DFT results

PBEsol run on ZnCaPH (R-3m, #166), (11-20) facet, 9.9 Å film finished: surface energy γ = 0.83 J m⁻²
PBEsol run on NiFe2Mn (P4mm, #99), (1 1 0) facet, 5.2 Å film finished: surface energy γ = 3.15 J m⁻²
r2SCAN run on La3Mn2N5 (Immm), (100) surface, 5.4 Å film (remark: not the ground state; doubtful: the cell's symmetry or starting geometry may have kept it from a lower structure) finished: surface energy γ = 1.67 J m⁻²
PBEsol run on Nb2Te (C2/m, #12), (1 1 0) facet, 10.2 Å film finished: surface energy γ = 1.52 J m⁻²
CHGNet 0.3.0 (machine-learned potential) run on HoPO4 (I41/amd), (110) surface, 9.8 Å film finished: surface energy γ = 0.76 J m⁻²
PBEsol run on Ni2ZrLaGe2 (P-3m1, #164), (11-20) facet, 6.3 Å film finished: surface energy γ = 1.77 J m⁻²
MACE-MPA-0 (machine-learned potential) run on Ni6Ga8Al (R-3), (0001) surface, 9.7 Å film finished: surface energy γ = 1.32 J m⁻²
HSEsol+SOC run on Rh2TaMg (P4/mmm, #123), (1 1 0) facet, 4.3 Å film (remark: doubtful: it includes the strain energy of another functional's geometry) finished: surface energy γ = 2.02 J m⁻²
MACE-MPA-0 (machine-learned potential) run on Pt2PdSb2 (R-3m, #166), (10-11) facet, 10.3 Å film finished: surface energy γ = 0.78 J m⁻²
r2SCAN run on NbZrHf2N4 (P-6m2, #187), (11-20) facet, 6.2 Å film finished: surface energy γ = 2.42 J m⁻²
PBEsol run on Ti4GaGeN2 (P-6m2), (11-20) surface, 4.5 Å film finished: surface energy γ = 2.24 J m⁻²
HSE06 run on AuAgCa2As2 (P-6m2, #187), (11-20) facet, 8.8 Å film (remark: doubtful: it includes the strain energy of another functional's geometry) finished: surface energy γ = 0.81 J m⁻²
PBEsol run on Y4PdAg2Ga (R-3m), (10-10) surface, 7.2 Å film finished: surface energy γ = 1.25 J m⁻²
HSE06 run on Nb3Ag2Se6Te (Amm2, #38), (0 1 0) facet, 5.1 Å film (remark: doubtful: it includes the strain energy of another functional's geometry) finished: surface energy γ = 0.87 J m⁻²
r2SCAN run on BaZn2AlGe (I4mm), (100) surface, 8.9 Å film finished: surface energy γ = 0.83 J m⁻²
HSE06 run on CaAlSiN3 (P21), (100) surface, 4.9 Å film finished: surface energy γ = 1.50 J m⁻²
LDA run on ZnAgAu2 (R-3m, #166), (11-20) facet, 4.3 Å film (remark: doubtful: it includes the strain energy of another functional's geometry) finished: surface energy γ = 1.70 J m⁻²
r2SCAN+D3(BJ)-ATM run on Ga4NP2Sb (P3m1), (11-20) surface, 3.8 Å film finished: surface energy γ = 0.32 J m⁻²
LDA run on AlZn2PdY4 (R-3m, #166), (10-10) facet, 5.7 Å film (remark: doubtful: it includes the strain energy of another functional's geometry) finished: surface energy γ = 1.52 J m⁻²
HSE06 run on SnPd3Mg2 (P-3m1, #164), (10-10) facet, 3.9 Å film (remark: doubtful: it includes the strain energy of another functional's geometry) finished: surface energy γ = 1.16 J m⁻²
HSE06 run on SnPtGe (F-43m), (110) surface, 4.4 Å film (remark: doubtful: it includes the strain energy of another functional's geometry) finished: surface energy γ = 0.78 J m⁻²
PBEsol run on Ga3Zr5 (I4/mcm, #140), (1 0 1) facet, 7.2 Å film finished: surface energy γ = 1.85 J m⁻²
PBEsol run on PdGdSb (P63mc, #186), (10-10) facet, 15.8 Å film finished: surface energy γ = 1.36 J m⁻²
LDA run on Sc4AsSe4 (I4/m, #87), (1 1 0) facet, 12.0 Å film (remark: doubtful: it includes the strain energy of another functional's geometry) finished: surface energy γ = 1.10 J m⁻²
LAK run on CoPTe (Pca21, #29), (0 1 0) facet, 5.8 Å film (remark: doubtful: it includes the strain energy of another functional's geometry) finished: surface energy γ = 0.35 J m⁻²
SevenNet-l3i5 (machine-learned potential) run on Y2ZnAl (P4/mmm), (110) surface, 5.0 Å film finished: surface energy γ = 0.81 J m⁻²
r2SCAN run on CrMo2W (P4/mmm, #123), (1 1 0) facet, 6.5 Å film finished: surface energy γ = 3.24 J m⁻²
MEAM (force field) run on VCo8 (I4/mmm), (110) surface, 10.4 Å film finished: surface energy γ = 2.20 J m⁻²
vdW-DF-C09 run on Ir2RuW3 (P4/mmm, #123), (1 0 1) facet, 10.7 Å film (remark: doubtful: it includes the strain energy of another functional's geometry) finished: surface energy γ = 4.01 J m⁻²
HISS run on Ge2C (I41/amd, #141), (1 1 0) facet, 14.7 Å film (remark: doubtful: it includes the strain energy of another functional's geometry) finished: surface energy γ = 1.58 J m⁻²
r2SCAN+SOC run on Ta2PdAl3 (P63/mmc), (10-10) surface, 8.9 Å film (remark: doubtful: it includes the strain energy of another functional's geometry) finished: surface energy γ = 2.27 J m⁻²
r2SCAN+D3(BJ) run on AuRbCsCl (R3m, #160), (11-20) facet, 7.2 Å film finished: surface energy γ = 0.28 J m⁻²